{"formula": "AlBrCl* -> AlCl* + Br* on γ-TiAl(110) with Al termination", "xc": "rev-vdW-DF2", "length of the breaking Al-Br bond in the transition state [Å]": 3.27, "ν_imag of the transition state (magnitude, slab frozen) [1/cm]": 45, "q_ads(TS), net Bader charge [e]": -1.01, "ZPE difference between transition state and initial state [eV]": -0.01}
{"formula": "cubic MgO (100) slab model (rock salt, Fm-3m, 7 cation layers, no substrate)", "case": "3×3 cell, bare, doped with 1 Ca for Mg per 79 Å² cell, dopants in the second cation layer", "xc": "r2SCAN+rVV10", "remark": "not checked against measurements; the k-mesh can miss a band edge", "ionisation energy at the face closer to the dopants [eV]": 5.51, "E_vac − E_VBM at the far surface [eV]": 5.47, "EEA at the dopant-side face [eV]": 1.24, "electron affinity of the far surface [eV]": 1.20, "calculated band gap (counting any surface states) [eV]": 4.27}
{"formula": "Al0.25Ga0.75N(0001) with an overlayer of Al2O3", "case": "Al atom (bonded to 2 O at 1.80 to 1.87 Å and 2 N at 1.88 to 1.90 Å; 1.9 Å from the defect's centre; 0.8 Å into the Al0.25Ga0.75N from the interface at the Ga face (0001) of Al0.25Ga0.75N) at an N vacancy (charge +1; 1.5 Å into the Al0.25Ga0.75N from the interface at the Ga face (0001) of Al0.25Ga0.75N) in a stack", "xc": "PBEsol ΔSCF on HSE06 geometries", "remark": "atoms' shifts narrowly missed their lab check; one small model of the interface; the glass has partly ordered; includes a wider rearrangement of the stack; atoms move off their sites; the frozen core made Al's shifts 12% off in test molecules", "ΔEB(Al 2p) with respect to the mean EB inside the Al0.25Ga0.75N without the defect [eV]": 0.86, "Al 2p binding energy shift due to initial-state effects, relative to the line averaged over the Al0.25Ga0.75N interior before the defect is introduced [eV]": 0.61, "total Al 2p BE shift minus its initial-state part (ref. mean line inside defect-free Al0.25Ga0.75N) [eV]": 0.25}
{"formula": "the gas-phase abstraction Rh(acac)(cod) + OH → Rh(cyclo[CH2CH2CHCHCH2CHCHCH])(acac) + H2O", "case": "acac: acetylacetonate, cod: 1,5-cyclooctadiene", "xc": "ωB97X-D3(BJ)", "reacting C-H bond length in reactant 1 [Å]": 1.11, "Mayer bond order of the reacting C-H bond in the first reactant": 0.94, "atomic charge of Rh in the first reactant from Hirshfeld population analysis [e]": 0.34, "q(C) at the reaction center of reactant 1 (Hirshfeld) [e]": -0.07}